Computed values

SOGGA run on W2SeSTe2 in P1 (remark: doubtful: it includes the strain energy of another functional's geometry) finished: mixing enthalpy with respect to Pm WSeTe and Pm WSTe = 1.952 meV atom⁻¹